Simulation summary

According to r2SCAN, from the optical spectrum, Ga3Co2Mn (space group P4/mmm) has a free-carrier plasma frequency ω_p of 3.40 eV.
At the r²SCAN level, ordered BeSiAs1.5P0.5 (space group C2) shows a rigidity modulus of 67 GPa and a modulus of elasticity in tension of 160 GPa.
According to r2SCAN+rVV10, the ordered HgSe0.25S0.75 (10-10) surface (space group P3221) has a γ_surf of 0.3 J m⁻².
At the r2SCAN+rVV10, with independent particles level, Ba2MgIr4Ge4 (space group Cmcm) shows a k (film, λ = 193 nm) of 1.78, a film n at 193 nm of 1.84 and a thickness giving an optical density (OD) of 3 at a wavelength of 193 nm of 60 nm.
At the isotropic Eliashberg theory in r2SCAN level, Ti2BN (space group Cmcm) shows a superconducting T_c within the isotropic approximation to Eliashberg theory of 0.3 K.
According to r²SCAN, Ca5P3O12 (space group P63/m) has a ΔE_f of -3.1 eV atom⁻¹.
According to r2SCAN, from the elastic constants, cadmium metagermanate (CdGeO3) (space group C2/c) has a longitudinal elastic wave velocity of the polycrystalline aggregate of 5.22 km/s, a transverse elastic wave velocity v_t of the polycrystalline material of 2.61 km/s and a Θ_D (elastic) of 367 K. In the lab, CdGeO3 (garnet) shows a longitudinal speed of sound of 5.77 km/s (polycrystal, sample density 6.50 g/cm3). In the lab, CdGeO3 (phase not stated) shows a transverse speed of sound of 2.44 km/s (polycrystal, complex structure, not garnet, bulk density 5.71 g/cm3).
According to r²SCAN, spinel-type beryllium phosphorus nitride has a clamped-ion permittivity ε_∞ computed with the r2SCAN functional of 4.98.
According to Boltzmann equation in the hybrid HSE06, pauflerite (vanadium oxysulfate) has an off-diagonal fraction κ_OD/κ_L at 300 K from phonon Boltzmann transport at the HSE06 level of 12.68 % and a mean ratio of phonon linewidth to phonon frequency at 300 K from the Boltzmann equation with HSE06 force constants of 2.75 %.
At the HSE level, GaAl4Sb5 (space group Imm2) shows a κ_ph(300 K) along a from HSE06 Boltzmann transport calculations of 44.99 W/m-K, a HSE06 phonon thermal conductivity in the b direction at 300 K from Boltzmann transport theory of 34.11 W/m-K, a HSE06 κ_ph(300 K) along the crystallographic c axis from the Peierls–Boltzmann equation of 39.53 W/m-K, a phonon mean free path at 50% cumulative lattice thermal conductivity at 300 K (BTE, HSE06) of 750.8 nm, an average lattice thermal conductivity without isotope scattering at 300 K from the Boltzmann transport equation using HSE06 of 40.40 W/m-K and a Γ_4ph/Γ_total of heat-carrying modes (300 K, BTE, HSE06) of 14.6 %.
According to HSE06, on the structure from r2SCANh, of the electrons alone, at long wavelengths, TaTiKO5 (space group Pnma) has a refractive index from the HSE06 hybrid functional of 1.921 and a HSE06 birefringence of 0.225.
At the r²SCAN level, CePt3 (space group Pm-3m) shows a magnetic moment per atom of 0.0 Bohr magnetons per atom.
According to PBE0, thortveitite-type cadmium diarsenate (space group C2/m) (remark: without LO-TO splitting) has a highest optical phonon frequency at Γ of 967 1/cm.
According to r²SCAN, betaII-lithium iron orthosilicate has a theoretical VBM–CBM gap of 1.2 eV.
According to r²SCAN, Sc8As4Se3 (space group C2/m) has a bulk modulus of 82 GPa.
At the HSE level, LiLaTiO4 (space group P4/nmm) shows a ΔE_f of -3.2 eV atom⁻¹.
According to r²SCAN, 2H-gallium monosulfide (temperature: 300, carriers: holes, doping: 19) has a hole mobility μ_h at 300 K along the second-highest-mobility axis (AMSET) of 16 cm²/(V s), a ratio of POP to total scattering rate for holes in the pristine crystal at T = 300 K of 77 %, a Fröhlich scattering rate for holes in the pristine material at 300 K of 37.3 per ps, an AMSET-calculated mobility at 300 K for a hole concentration of 10¹⁹ cm⁻³ of 38 cm²/(V s), a σ (p = 10¹⁹ cm⁻³, 300 K, AMSET) of 60 S/cm and a peak thermoelectric power factor (PF) for holes along the most favorable axis calculated with AMSET at 300 K of 21.2 μW/(cm K²).
At the r²SCAN level, PtHf6C4 (space group C2/m) shows a density ρ of 13.15 g/cm³, a formation energy ΔE_cp relative to the most competing phases of 319 meV atom⁻¹, an atomisation energy per atom of 7.50 eV atom⁻¹ and a total density of states (TDOS) at E_F of 0.36 per eV per atom.
According to r²SCAN, In4Co2Sc5 (space group Pbam) has a second-largest principal plasma energy ħω_p as a fraction of the largest of 0.67, a planar-surface α_s of 46 %, a daylight transmittance at a film thickness of 10 nm of 25 %, a localized surface plasmon resonance quality factor −ε_1/ε_2 at 633 nm of 0.00, a spectral reflectance at 633 nm of 52 % and a reflectance difference between polarizations at 633 nm of 3 points.
According to r2SCAN+rVV10, Hg3Te2S (space group Imm2) has a cell volume per atom of 31 Å3/atom.
According to r2SCANh, ordered HgSn0.5Si0.5As2 (space group I-4) has a magnetic moment per atom of 0.0 Bohr magnetons per atom.
At the r2SCAN+rVV10 level, InZn2AgS4 (space group I-4) shows a density ρ of 4.63 g/cm³, a formation energy ΔE_cp relative to the most competing phases of 11 meV atom⁻¹ and an atomisation energy per atom of 3.44 eV atom⁻¹.
At the Boltzmann equation in r2SCAN+rVV10 level, Ge3Te4 (space group R-3m) (remark: without scattering by electrons; metallic, and in good metals electrons carry most of the heat; the lattice part leaves out scattering by electrons, so may be too high) shows a r²SCAN Wiedemann-Franz electronic thermal conductivity κ_el at 300 K of 10.00 W/m-K, a lattice thermal conductivity anisotropy κ_max/κ_min at 300 K (dispersion-corrected r2SCAN) of 4.31 and a minimum over directions of the lattice thermal conductivity κ_l at 300 K from r2SCAN Boltzmann transport of 0.56 W/m-K.
At the harmonic phonons (r2SCAN+U, with PBEsol+U's Born charges) level, Cr8O21 (space group P-1) shows a lowest optical phonon frequency at Γ from r2SCAN+U (negative if imaginary) of -26 1/cm, a max. phonon frequency at q = 0 (r2SCAN+U, without NAC) of 1089 1/cm, a wavenumber of the softest cell-doubling mode from r²SCAN+U (negative when imaginary) of -28 1/cm, a r2SCAN+U most negative phonon frequency (0 if no imaginary modes) of -28 1/cm and a maximum phonon frequency ω_max calculated with r²SCAN+U of 1093 1/cm.
According to r²SCAN, Ga7PdCa2 (space group P-4m2) has a ΔE_f of -0.5 eV atom⁻¹.
At the a photodiode's simulation (drift-diffusion, with HSE06's gap and carriers and r2SCAN's spectrum) level, GaZn2CuTe4 (space group I-42m) (remark: for evenly absorbed light, since the calculation absorbs none) shows a PD bandwidth of 12.19 GHz and a saturation current density J_sat of 1912.6 A/cm².
According to r²SCAN, the (10-1) surface of HfTi2O6 (space group C2/m) has a γ_surf of 0.9 J m⁻².
According to r²SCAN, WTeSe (space group P-3m1) (temperature: 900, carriers: electrons, doping: 19) has an optical dielectric constant (AMSET input) of 12.8.
According to MPB, on r2SCAN with the gap of HSE06, Mg2BaO3 (space group Immm) has a lower wavelength bound of a waveguide's anomalous-dispersion regime of 632 nm.
According to r²SCAN, CaMnO3 (space group Pnma) (gap: own, wavelength: 589, thickness: 30) has a theoretical energy of the absorption threshold above the fundamental gap of 0.12 eV, a theoretical Kane energy parameter of the lowest vertical band-to-band transition of 0.04 eV, a n at 589 nm of 3.40 and a birefringence value (Δn) at λ = 589 nm of 0.128.
At the r²SCAN level, the HfBa6O8 (4 1 0) surface (space group Fm-3m) shows a γ_surf of 0.6 J m⁻².
At the HSE level, Cu2HgGeTe2Se2 (space group C2) shows a ΔE_f of -0.3 eV atom⁻¹.